Calculated properties

BiCl2SbTe2 (space group Pm, No. 6) | HSE06+D3 | Cl-site bond length averaged over the 3 nearest neighbours 2.942 Å